| Formula | Space group | System | Theory | Remark | Magnetic moment per atom [μ_B/atom] |
|---|---|---|---|---|---|
| HfMnCoSn | F-43m | on the lattice of TiMnCoSn | r2SCAN | doubtful: the run may have ended in a false, metastable or unconverged electronic or spin state | 0.91 |
| trigonal ZnCoBa2O2S2 | P3m1 | in the Sr2CoZnO2S2 lattice | WC | - | 0.37 |
| FePtPd2 | P3m1 | on the lattice of FeCoPd2 | r2SCAN | - | 0.96 |
| tetragonal Cu3Cr | I4/mmm | in the CrAl3 lattice | PBEsol+SOC | - | 0.00 |
| γ′-tetracobalt nitride | - | biaxially strained by +1.5% in the (001) plane | r2SCAN | - | 1.36 |
| Mg2LaSmCu4 | P-6m2 | -0.5% uniaxial strain along [0001] | PBEsol+SOC | - | 0.75 |
| cubic GaMnPd2 | Fm-3m | in the Co2MnGa lattice | PBEsol | - | 0.91 |
| CoNi2Zn | P4/mmm | - | MS2 | - | 0.70 |
| monoclinic Fe2Y4Cd3 | P2/m | ferromagnetic (010) planes stacked antiferromagnetically | HISS | - | 0.00 |
| hexagonal manganese(II) sulfide | P6_3mc | in the MgS lattice | r2SCAN | - | 2.50 |
| tetragonal Co8Fe | I4/mmm | [110] axis strained uniaxially by -2% | HSE06 | - | 1.98 |
| trigonal PbCoRuO6 | P312 | -2.25% [0001] uniaxial strain, lateral dimensions fixed | r2SCAN | - | 0.14 |
| orthorhombic VPbS3 | Cmc2_1 | in the BaVS3 lattice | HSE06 | - | 0.20 |
| cubic Al4PtCo3 | Im-3m | - | PBEsol | - | 0.16 |
| trigonal Co8MoWTi2 | P3m1 | 6 GPa | PBEsol | - | 0.35 |
| tetragonal BiGd4SbO4 | P4/mmm | - | PBEsol+SOC | - | 2.77 |
| CoPt2 | I4/mmm | -1% biaxial strain in the (001) plane | r2SCAN | - | 0.90 |
| hexagonal Co7V | P-6m2 | - | TASK | doubtful | 1.12 |
| tetragonal vanadium dioxide | I4_1/a | in the NbO2 lattice | BLYP | - | 0.33 |
| cubic CoMo | Pm-3m | - | PBEsol | not the ground state | 0.93 |
| TlCoF6 | R-3 | - | HSE06 | - | 0.50 |
| Mg7MnO8 | P4/mmm | +1% uniaxial strain along [110] | PBEsol+U | - | 0.31 |
| orthorhombic Al3Fe2Mn | Cmmm | - | LDA | - | 0.49 |
| rhombohedral Co3Ti4 | R-3 | - | PBEsol | - | 0.18 |
| cubic NiSr3O4 | Pm-3m | - | PBEsol+U | not the ground state | 0.25 |
| tetragonal AlCrF6 | P4/mmm | ↑↑ spin arrangement | DD-RSH-CAM | - | 0.38 |
| monoclinic NbCrSr2O6 | C2/m | ferromagnetic (001) planes stacked antiferromagnetically | mTASK | - | 0.00 |
| hexagonal Cr2GeN | P6_3/mmc | - | r2SCAN+SOC | - | 1.30 |
| ludlamite (H8Fe3P2O12) | - | - | HSE06 | - | 0.48 |
| ThMn2Si2 | I4/mmm | spins parallel | HSE06 | - | 1.39 |
| tetragonal SnAlMn | P4/nmm | up-down-up-down spin configuration | WC | - | 0.00 |
| tetragonal Zn2Ni5Cu | I4/mmm | - | r2SCAN+rVV10 | - | 0.23 |